Relaxed structures from a DFT study of In on Ge's site next to Si on Ge's site in Ge (Fd-3m); at the measured lattice

They can include metastable forms, forms that only their symmetry keeps from distorting, and reference structures, such as a clean host or a free molecule. Many lattices were held, and may come from another functional. Learned potentials proposed many of the starting structures, and made any amorphous part.

A supercell with the defect (214 Ge, 1 In and 1 Si atoms, charge -1), relaxed in r2SCAN:
216
Lattice="-16.9712 0.0001 0 -0.0001 16.9732 0 0 0 -16.9735" pbc="T T T"
Ge -16.273 0.711 -16.285
Ge -10.608 0.706 -16.266
Ge -4.966 0.712 -16.25
Ge -7.777 3.536 -16.266
Ge -2.117 3.527 -16.286
Ge -10.607 6.364 -16.265
Ge -4.948 6.361 -16.269
Ge -13.436 9.194 -16.265
Ge -7.778 9.192 -16.266
Ge -2.123 9.193 -16.266
Ge -16.265 12.024 -16.266
Ge -10.609 12.024 -16.266
Ge -4.951 12.021 -16.266
Ge -2.117 14.835 -16.25
Ge -13.44 14.854 -16.269
Ge -7.78 14.851 -16.266
Ge -13.414 3.531 -16.243
Ge -16.269 6.386 -16.243
Ge -0.706 2.123 -14.858
Ge -3.529 4.941 -14.864
Ge -14.847 4.954 -14.851
Ge -9.191 4.952 -14.853
Ge -12.021 7.78 -14.853
Ge -6.361 7.778 -14.855
Ge -14.848 10.611 -14.853
Ge -9.192 10.609 -14.853
Ge -3.536 10.609 -14.853
Ge -12.023 13.44 -14.855
Ge -6.363 13.438 -14.853
Ge -14.86 16.273 -14.864
Ge -9.193 16.266 -14.853
Ge -3.538 16.264 -14.853
Ge -12.005 2.123 -14.838
Ge -6.375 2.121 -14.841
Ge -0.706 7.795 -14.838
Ge -0.708 13.426 -14.841
Ge -13.44 0.706 -13.441
Ge -7.784 0.705 -13.432
Ge -2.122 0.707 -13.44
Ge -16.265 3.535 -13.438
Ge -10.599 3.537 -13.428
Ge -4.95 3.536 -13.439
Ge -13.436 6.365 -13.435
Ge -7.778 6.365 -13.438
Ge -2.123 6.361 -13.441
Ge -16.263 9.202 -13.428
Ge -10.608 9.193 -13.437
Ge -4.951 9.192 -13.438
Ge -13.436 12.023 -13.438
Ge -7.779 12.022 -13.437
Ge -2.123 12.017 -13.432
Ge -16.264 14.851 -13.439
Ge -10.609 14.851 -13.438
Ge -4.951 14.851 -13.436
Ge -14.85 2.122 -12.024
Ge -9.191 2.121 -12.025
Ge -3.534 2.122 -12.025
Ge -12.021 4.952 -12.022
Ge -6.363 4.952 -12.025
Ge -0.707 4.951 -12.024
Ge -14.849 7.78 -12.022
Ge -9.192 7.779 -12.023
Ge -3.536 7.778 -12.026
Ge -12.021 10.609 -12.024
Ge -6.363 10.609 -12.024
Ge -0.708 10.61 -12.025
Ge -14.848 13.439 -12.025
Ge -9.192 13.438 -12.024
Ge -3.536 13.438 -12.023
Ge -12.023 16.266 -12.026
Ge -6.363 16.266 -12.023
Ge -0.707 16.267 -12.025
Ge -16.265 0.706 -10.606
Ge -10.6 0.705 -10.615
Ge -4.95 0.706 -10.608
Ge -13.437 3.535 -10.606
Ge -7.787 3.537 -10.616
Ge -2.123 3.535 -10.606
Ge -16.265 6.364 -10.606
Ge -10.609 6.364 -10.606
Ge -4.951 6.364 -10.609
Ge -13.436 9.192 -10.606
Ge -7.779 9.193 -10.608
Ge -2.124 9.201 -10.615
Ge -16.263 12.014 -10.616
Ge -10.608 12.022 -10.608
Ge -4.951 12.023 -10.607
Ge -13.436 14.851 -10.609
Ge -7.778 14.851 -10.607
Ge -2.123 14.851 -10.608
Ge -12.008 2.12 -9.207
Ge -6.378 2.123 -9.21
Ge -0.707 2.122 -9.19
Ge -14.856 4.945 -9.188
Ge -9.194 4.951 -9.194
Ge -3.537 4.953 -9.195
Ge -12.023 7.777 -9.192
Ge -6.364 7.78 -9.195
Ge -0.709 7.793 -9.207
Ge -14.849 10.607 -9.194
Ge -9.192 10.609 -9.194
Ge -3.536 10.611 -9.193
Ge -12.021 13.438 -9.194
Ge -6.361 13.44 -9.192
Ge -0.706 13.423 -9.21
Ge -14.847 16.264 -9.195
Ge -9.19 16.266 -9.193
Ge -3.529 16.273 -9.189
Ge -13.419 0.711 -7.796
Ge -7.775 0.706 -7.775
Ge -2.119 0.71 -7.766
Ge -16.269 3.531 -7.765
Ge -10.609 3.535 -7.778
Ge -4.974 3.531 -7.801
Ge -13.44 6.361 -7.776
Ge -7.781 6.365 -7.779
Ge -2.117 6.382 -7.796
Ge -16.265 9.192 -7.778
Ge -10.609 9.191 -7.779
Ge -4.951 9.194 -7.779
Ge -13.436 12.02 -7.779
Ge -7.778 12.023 -7.779
Ge -2.123 12.026 -7.775
Ge -16.269 14.828 -7.801
Ge -10.607 14.851 -7.779
Ge -4.948 14.854 -7.776
Ge -14.835 2.1 -6.38
Ge -9.192 2.122 -6.365
Ge -3.555 2.148 -6.387
Ge -12.027 4.945 -6.359
Ge -6.365 4.954 -6.368
Ge -0.729 4.966 -6.38
Ge -14.856 7.773 -6.359
Ge -9.194 7.78 -6.366
Ge -3.538 7.78 -6.368
Ge -12.021 10.607 -6.366
Ge -6.363 10.611 -6.367
Ge -0.707 10.609 -6.365
Ge -14.847 13.437 -6.368
Ge -9.191 13.438 -6.367
Ge -3.529 13.449 -6.355
Ge -0.681 16.247 -6.387
Ge -12.021 16.264 -6.368
Ge -6.352 16.272 -6.355
Ge -16.216 0.653 -4.998
Ge -7.778 3.535 -4.95
Ge -2.176 3.584 -4.998
Ge -7.788 9.201 -4.952
Ge -10.6 12.014 -4.952
Ge -4.95 12.024 -4.95
Ge -7.778 14.851 -4.95
Ge -10.61 0.706 -4.95
Ge -4.931 0.711 -4.942
Ge -13.45 3.531 -4.946
Ge -16.269 6.351 -4.946
Ge -10.609 6.364 -4.95
Ge -4.974 6.386 -4.946
Ge -13.437 9.192 -4.95
Ge -2.123 9.191 -4.95
Ge -16.265 12.024 -4.95
Ge -13.414 14.828 -4.946
Ge -2.117 14.871 -4.942
Ge -3.555 4.973 -3.562
Ge -14.827 16.247 -3.562
Ge -12.025 2.122 -3.537
Ge -6.358 2.123 -3.538
In -0.74 2.088 -3.502
Ge -14.834 4.966 -3.515
Ge -9.192 4.951 -3.537
Ge -12.008 7.793 -3.534
Ge -6.378 7.795 -3.537
Ge -0.707 7.776 -3.536
Ge -14.85 10.609 -3.537
Ge -9.191 10.61 -3.535
Ge -3.534 10.61 -3.537
Ge -12.005 13.423 -3.537
Ge -6.375 13.426 -3.535
Ge -0.706 13.443 -3.538
Ge -9.191 16.267 -3.537
Ge -3.537 16.265 -3.495
Ge -13.45 0.71 -2.124
Ge -7.776 0.707 -2.122
Ge -10.61 3.535 -2.121
Ge -4.931 3.527 -2.126
Ge -16.216 3.584 -2.067
Ge -13.419 6.382 -2.126
Ge -7.775 6.361 -2.12
Ge -2.119 6.351 -2.124
Ge -16.265 9.191 -2.121
Ge -10.6 9.201 -2.12
Ge -4.95 9.193 -2.12
Ge -13.44 12.026 -2.12
Ge -7.784 12.017 -2.12
Ge -2.122 12.025 -2.122
Ge -4.966 14.835 -2.126
Ge -16.273 14.871 -2.126
Ge -10.608 14.851 -2.12
Si -2.197 0.631 -2.046
Ge -14.827 2.148 -0.688
Ge -9.191 2.122 -0.709
Ge -3.537 2.08 -0.706
Ge -6.352 4.941 -0.714
Ge -12.021 4.953 -0.706
Ge -0.681 4.973 -0.688
Ge -14.847 7.78 -0.706
Ge -9.19 7.778 -0.707
Ge -3.529 7.775 -0.714
Ge -12.023 10.611 -0.707
Ge -6.363 10.609 -0.707
Ge -0.707 10.61 -0.709
Ge -14.86 13.449 -0.714
Ge -9.193 13.438 -0.707
Ge -3.537 13.439 -0.706
Ge -12.026 16.273 -0.714
Ge -6.363 16.264 -0.706
Ge -0.749 16.265 -0.706

A supercell with the defect (438 Ge, 1 In and 1 Si atoms, charge -1), relaxed in r2SCAN:
440
Lattice="-14.1427 8.4867 16.9735 -8.4855 -16.9732 -14.1446 5.6571 -5.6578 22.6313" pbc="T T T"
Ge -7.778 -13.439 -10.611
Ge -12.02 -14.852 -9.196
Ge -7.778 -16.267 -7.78
Ge -10.608 -13.437 -7.781
Ge -6.364 -17.68 -6.365
Ge -9.192 -14.852 -6.365
Ge -12.021 -12.022 -6.365
Ge -6.363 -12.023 -6.364
Ge -13.436 -13.437 -4.951
Ge -7.779 -13.436 -4.951
Ge -10.608 -10.608 -4.951
Ge -4.95 -10.606 -4.952
Ge -12.022 -14.851 -3.536
Ge -6.366 -14.851 -3.536
Ge -14.849 -12.023 -3.536
Ge -9.194 -12.022 -3.536
Ge -12.021 -9.194 -3.535
Ge -6.365 -9.193 -3.536
Ge -3.536 -6.363 -3.535
Ge -7.78 -16.267 -2.123
Ge -10.607 -13.438 -2.122
Ge -4.951 -13.432 -2.127
Ge -13.436 -10.608 -2.121
Ge -7.779 -10.609 -2.122
Ge -10.608 -7.78 -2.122
Ge -4.95 -7.78 -2.123
Ge -2.121 -4.948 -2.123
Ge -6.365 -17.678 -0.706
Ge -9.191 -14.852 -0.707
Ge -12.021 -12.022 -0.706
Ge -6.363 -12.022 -0.708
Ge -14.852 -9.194 -0.707
Ge -9.192 -9.193 -0.706
Ge -3.534 -9.194 -0.707
Ge -6.364 -6.365 -0.705
Ge -3.537 -3.535 -0.704
Ge -10.607 -16.267 0.707
Ge -4.945 -16.251 0.693
Ge -13.437 -13.438 0.706
Ge -7.777 -13.437 0.707
Ge -16.267 -10.608 0.708
Ge -10.608 -10.609 0.706
Ge -4.949 -10.609 0.707
Ge -13.438 -7.779 0.707
Ge -7.779 -7.78 0.705
Ge -2.12 -7.779 0.706
Ge -10.609 -4.95 0.707
Ge -4.95 -4.952 0.705
Ge -2.118 -2.138 0.722
Ge -9.192 -17.679 2.119
Ge -12.022 -14.85 2.121
Ge -6.365 -14.852 2.12
Ge -14.849 -12.02 2.122
Ge -9.193 -12.022 2.121
Ge -3.535 -12.024 2.121
Ge -17.682 -9.189 2.117
Ge -12.021 -9.193 2.122
Ge -6.364 -9.194 2.121
Ge -14.849 -6.365 2.122
Ge -9.192 -6.364 2.122
Ge -3.536 -6.365 2.122
Ge -6.364 -3.535 2.122
Ge -0.708 -3.546 2.131
Ge -3.537 -0.709 2.122
Ge -5.003 -19.047 3.487
Ge -7.798 -16.248 3.539
Ge -10.614 -13.431 3.536
Ge -4.951 -13.439 3.536
Ge -19.094 -10.606 3.533
Ge -13.436 -10.608 3.537
Ge -7.779 -10.609 3.536
Ge -2.122 -10.609 3.535
Ge -21.929 -7.777 3.517
Ge -16.265 -7.78 3.536
Ge -10.606 -7.78 3.536
Ge -4.95 -7.78 3.536
Ge -13.435 -4.951 3.535
Ge -7.777 -4.951 3.535
Ge -2.123 -4.955 3.54
Ge -10.607 -2.122 3.535
Ge -4.949 -2.122 3.537
Ge -2.12 0.707 3.533
Ge -6.381 -17.662 4.928
Ge -9.204 -14.839 4.949
Ge -17.679 -12.022 4.948
Ge -20.515 -9.188 4.941
Ge -14.85 -9.194 4.949
Ge -9.192 -3.536 4.95
Ge -0.707 -0.707 4.95
In -3.57 -20.544 4.986
Ge -3.536 -14.856 4.952
Ge -12.023 -12.02 4.95
Ge -6.365 -12.022 4.951
Ge -9.192 -9.194 4.951
Ge -3.536 -9.193 4.951
Ge -17.667 -6.363 4.962
Ge -12.021 -6.365 4.95
Ge -6.363 -6.365 4.951
Ge -0.708 -6.366 4.953
Ge -14.849 -3.536 4.951
Ge -3.535 -3.537 4.951
Ge -6.364 -0.708 4.951
Ge -10.604 -16.268 6.365
Ge -4.948 -16.276 6.364
Ge -13.435 -13.438 6.365
Ge -7.78 -13.438 6.365
Ge -2.123 -13.439 6.365
Ge -16.265 -10.608 6.364
Ge -10.607 -10.61 6.365
Ge -4.951 -10.608 6.365
Ge -19.095 -7.78 6.361
Ge -13.437 -7.779 6.365
Ge -7.778 -7.78 6.365
Ge -2.122 -7.78 6.365
Ge -16.259 -4.95 6.371
Ge -4.95 -4.952 6.365
Ge 0.706 -4.95 6.364
Ge -10.608 -4.95 6.364
Ge -13.436 -2.121 6.364
Ge -7.78 -2.121 6.364
Ge -2.121 -2.123 6.364
Ge -4.951 0.708 6.364
Ge -9.184 -17.689 7.775
Ge -3.512 -17.661 7.799
Ge -12.019 -14.853 7.78
Ge -6.361 -14.856 7.776
Ge -14.849 -12.023 7.78
Ge -9.191 -12.023 7.78
Ge -3.536 -12.023 7.78
Ge -17.68 -9.193 7.778
Ge -12.02 -9.194 7.78
Ge -6.363 -9.194 7.78
Ge -0.708 -9.194 7.78
Ge -20.506 -6.365 7.779
Ge -14.847 -6.363 7.783
Ge -9.192 -6.365 7.78
Ge -3.535 -6.365 7.78
Ge -17.677 -3.535 7.78
Ge -12.021 -3.535 7.78
Ge -6.364 -3.536 7.78
Ge -0.707 -3.536 7.78
Ge -14.849 -0.707 7.78
Ge -9.193 -0.706 7.78
Ge -3.535 -0.708 7.78
Ge -6.364 2.123 7.78
Ge -4.946 -19.103 9.175
Ge -7.777 -16.268 9.192
Ge -2.124 -16.248 9.213
Ge -10.607 -13.438 9.194
Ge -4.951 -13.439 9.193
Ge -19.093 -10.608 9.194
Ge -13.436 -10.607 9.194
Ge -7.779 -10.608 9.195
Ge -2.122 -10.61 9.193
Ge -16.265 -7.779 9.193
Ge -10.608 -7.778 9.195
Ge -4.95 -7.78 9.194
Ge 0.706 -7.781 9.193
Ge -19.092 -4.952 9.193
Ge -13.435 -4.951 9.195
Ge -2.122 -4.951 9.194
Ge -7.779 -4.95 9.195
Ge -16.264 -2.122 9.194
Ge -10.608 -2.121 9.194
Ge -4.952 -2.122 9.193
Ge 0.707 -2.122 9.194
Ge -13.436 0.707 9.194
Ge -7.779 0.707 9.194
Ge -2.122 0.708 9.194
Ge -3.534 -20.509 10.604
Ge -6.358 -17.689 10.598
Ge -9.19 -14.853 10.608
Ge -3.533 -14.84 10.619
Ge -17.679 -12.022 10.609
Ge -12.022 -12.023 10.609
Ge -6.363 -12.023 10.609
Ge -0.705 -12.022 10.61
Ge -14.851 -9.193 10.609
Ge -9.194 -9.193 10.609
Ge -3.534 -9.193 10.61
Ge -17.678 -6.365 10.609
Ge -12.022 -6.364 10.609
Ge -6.365 -6.365 10.61
Ge -0.706 -6.365 10.61
Ge -14.849 -3.536 10.609
Ge -9.194 -3.535 10.609
Ge -3.539 -3.535 10.606
Ge 2.122 -3.535 10.611
Ge -17.677 -0.706 10.609
Ge -12.021 -0.707 10.609
Ge -6.365 -0.707 10.609
Ge -0.709 -0.707 10.609
Ge -14.848 2.123 10.609
Ge -9.191 2.121 10.608
Ge -7.777 -19.094 12.021
Ge -10.607 -16.266 12.021
Ge -4.949 -16.269 12.018
Ge -13.437 -13.437 12.023
Ge -7.778 -13.438 12.02
Ge -2.122 -13.431 12.028
Ge -16.264 -10.609 12.023
Ge -10.608 -10.608 12.023
Ge -4.951 -10.609 12.022
Ge 0.708 -10.608 12.022
Ge -19.092 -7.779 12.023
Ge -13.435 -7.78 12.022
Ge -7.78 -7.779 12.023
Ge -2.122 -7.78 12.022
Ge -16.264 -4.95 12.023
Ge -10.607 -4.952 12.023
Ge -4.951 -4.951 12.023
Ge 0.707 -4.952 12.022
Ge -13.436 -2.122 12.023
Ge -7.779 -2.123 12.022
Ge -2.129 -2.122 12.018
Ge -16.265 0.709 12.023
Ge -10.607 0.707 12.023
Ge -4.95 0.705 12.023
Ge -13.437 3.539 12.023
Ge -7.773 3.53 12.023
Ge -9.191 -17.681 13.436
Ge -3.534 -17.681 13.436
Ge -12.02 -14.851 13.437
Ge -6.363 -14.854 13.435
Ge -0.706 -14.851 13.438
Ge -14.848 -12.023 13.439
Ge -9.189 -12.023 13.435
Ge -3.535 -12.02 13.44
Ge -17.678 -9.193 13.44
Ge -12.021 -9.195 13.438
Ge -6.364 -9.193 13.438
Ge -0.706 -9.193 13.439
Ge -14.849 -6.365 13.439
Ge -9.191 -6.365 13.438
Ge -3.534 -6.364 13.44
Ge 2.126 -6.361 13.442
Ge -17.68 -3.533 13.435
Ge -12.021 -3.536 13.439
Ge -6.362 -3.536 13.438
Ge -0.717 -3.535 13.425
Ge -14.851 -0.706 13.438
Ge -9.192 -0.707 13.439
Ge -3.534 -0.707 13.436
Ge -12.022 2.123 13.437
Ge -6.361 2.12 13.438
Ge -9.182 4.938 13.436
Ge -10.602 -13.437 14.846
Ge 0.688 -2.125 14.831
Ge -13.443 6.383 14.848
Ge -7.779 -16.266 14.851
Ge -2.123 -16.266 14.851
Ge -16.264 -13.437 14.853
Ge -4.951 -13.437 14.851
Ge 0.706 -13.437 14.851
Ge -19.093 -10.609 14.852
Ge -13.435 -10.608 14.853
Ge -7.778 -10.609 14.851
Ge -2.122 -10.607 14.852
Ge -16.264 -7.78 14.852
Ge -10.607 -7.78 14.852
Ge -4.949 -7.78 14.851
Ge 0.708 -7.777 14.853
Ge -13.436 -4.951 14.851
Ge -7.777 -4.951 14.851
Ge -2.117 -4.951 14.852
Ge -16.266 -2.122 14.851
Ge -10.608 -2.122 14.851
Ge -4.949 -2.122 14.851
Ge -13.437 0.708 14.851
Ge -7.779 0.707 14.85
Ge -10.611 3.539 14.853
Ge 2.104 -3.513 16.246
Ge -14.847 -14.853 16.267
Ge -9.191 -14.852 16.266
Ge -3.535 -14.85 16.267
Ge -17.679 -12.023 16.27
Ge -12.011 -12.025 16.257
Ge -6.363 -12.023 16.267
Ge -0.706 -12.021 16.267
Ge -14.855 -9.199 16.272
Ge -9.192 -9.195 16.267
Ge -3.533 -9.193 16.267
Ge 2.126 -9.184 16.275
Ge -17.68 -6.355 16.257
Ge -12.023 -6.367 16.268
Ge -6.363 -6.366 16.266
Ge -0.697 -6.359 16.275
Ge -14.85 -3.535 16.268
Ge -9.193 -3.536 16.266
Ge -3.534 -3.536 16.266
Ge -12.021 -0.706 16.267
Ge -6.364 -0.707 16.266
Ge -14.849 2.124 16.266
Ge -9.194 2.124 16.267
Ge -12.029 4.961 16.261
Ge -10.606 -16.267 17.68
Ge -13.421 -13.433 17.666
Ge -7.779 -13.438 17.68
Ge -2.122 -13.436 17.68
Ge -16.269 -10.611 17.691
Ge -10.61 -10.608 17.681
Ge -4.949 -10.609 17.68
Ge 0.707 -10.607 17.679
Ge -13.438 -7.781 17.683
Ge -7.779 -7.779 17.679
Ge -2.12 -7.779 17.68
Ge 3.538 -7.762 17.689
Ge -16.263 -4.953 17.68
Ge -10.608 -4.951 17.68
Ge -4.95 -4.95 17.68
Ge 0.726 -4.947 17.688
Ge -13.434 -2.122 17.68
Ge -7.779 -2.122 17.68
Ge -2.12 -2.122 17.68
Ge -10.606 0.707 17.68
Ge -4.95 0.707 17.68
Ge -13.434 3.538 17.679
Ge -7.778 3.536 17.68
Ge -12.02 -14.854 19.094
Ge -14.836 -12.044 19.081
Ge -9.192 -12.024 19.096
Ge -3.537 -12.024 19.096
Ge -17.699 -9.18 19.082
Ge -12.027 -9.198 19.101
Ge -6.363 -9.194 19.096
Ge -0.716 -9.204 19.095
Ge -14.854 -6.37 19.101
Ge -9.193 -6.365 19.096
Ge -3.533 -6.365 19.096
Ge 2.119 -6.367 19.138
Ge -12.021 -3.537 19.096
Ge -6.364 -3.535 19.096
Ge -0.701 -3.535 19.095
Ge -14.849 -0.708 19.095
Ge -9.192 -0.708 19.096
Ge -3.535 -0.706 19.095
Ge -12.021 2.122 19.093
Ge -6.363 2.122 19.095
Ge -16.217 -13.489 20.46
Ge -10.61 -13.436 20.51
Ge -13.448 -10.611 20.513
Ge -7.78 -10.607 20.51
Ge -2.126 -10.612 20.509
Ge -16.268 -7.791 20.512
Ge -10.61 -7.78 20.509
Ge -4.95 -7.778 20.509
Ge 0.692 -7.795 20.505
Ge -13.436 -4.953 20.509
Ge -7.779 -4.95 20.509
Ge -2.119 -4.949 20.509
Ge -10.607 -2.123 20.509
Ge -4.95 -2.121 20.509
Ge 0.725 -2.129 20.506
Ge -13.436 0.708 20.509
Ge -7.778 0.706 20.509
Ge -10.608 3.537 20.508
Ge -13.435 6.365 20.508
Si 3.46 -5.025 20.585
Ge -14.831 -14.869 21.901
Ge -12.026 -12.023 21.925
Ge -6.365 -12.023 21.925
Ge -14.834 -9.178 21.946
Ge -9.194 -9.193 21.925
Ge -3.537 -9.194 21.925
Ge -12.011 -6.355 21.927
Ge -6.365 -6.365 21.925
Ge -0.708 -6.368 21.926
Ge 4.909 -6.369 21.927
Ge 2.118 -3.577 21.928
Ge -14.849 -3.537 21.925
Ge -9.19 -3.534 21.926
Ge -3.535 -3.536 21.924
Ge -12.02 -0.707 21.925
Ge -6.363 -0.707 21.925
Ge -9.192 2.122 21.925
Ge -12.021 4.953 21.924
Ge -13.446 -13.435 23.336
Ge -10.609 -10.61 23.338
Ge -13.42 -7.764 23.335
Ge -7.779 -7.781 23.337
Ge -2.124 -7.779 23.338
Ge -4.95 -4.951 23.337
Ge -10.602 -4.945 23.338
Ge -13.437 -2.121 23.339
Ge -7.778 -2.121 23.338
Ge -2.121 -2.122 23.337
Ge -10.608 0.708 23.339
Ge -4.95 0.708 23.339
Ge -7.779 3.537 23.339
Ge -16.216 -10.56 23.389
Ge 0.69 -4.948 23.354
Ge -14.831 -12.001 24.77
Ge -12.021 -9.192 24.756
Ge -6.363 -9.194 24.753
Ge -14.849 -6.365 24.755
Ge -9.191 -6.364 24.754
Ge -3.534 -6.366 24.754
Ge -12.022 -3.535 24.754
Ge -6.363 -3.536 24.754
Ge -0.716 -3.536 24.764
Ge -9.193 -0.707 24.754
Ge -3.534 -0.707 24.753
Ge -12.022 2.122 24.754
Ge -6.365 2.122 24.754
Ge -13.418 -10.612 26.185
Ge -10.607 -7.78 26.165
Ge -7.779 -4.952 26.165
Ge -2.126 -4.95 26.172
Ge -13.438 -4.949 26.167
Ge -10.609 -2.122 26.167
Ge -4.95 -2.122 26.166
Ge -7.781 0.707 26.167
Ge -10.607 3.535 26.167
Ge -14.847 -9.192 27.583
Ge -12.021 -6.364 27.583
Ge -6.364 -6.365 27.582
Ge -9.192 -3.538 27.58
Ge -3.537 -3.537 27.584
Ge -12.019 -0.706 27.582
Ge -6.364 -0.707 27.582
Ge -9.191 2.121 27.583
Ge -13.435 -7.78 28.997
Ge -10.607 -4.95 28.996
Ge -4.951 -4.95 28.996
Ge -7.779 -2.128 28.991
Ge -2.122 -2.121 28.996
Ge -10.607 0.707 28.997
Ge -4.95 0.707 28.995
Ge -12.02 -3.535 30.412
Ge -6.363 -3.538 30.411
Ge -9.191 -0.718 30.4
Ge -3.535 -0.708 30.411
Ge -10.609 -2.118 31.827
Ge -4.95 -2.124 31.825
Ge -7.782 0.688 31.806
Ge -10.606 3.539 31.835
Ge -6.361 -0.709 33.238
Ge -9.171 2.103 33.22
Ge -4.93 0.688 34.657
Ge -9.192 -0.701 36.069
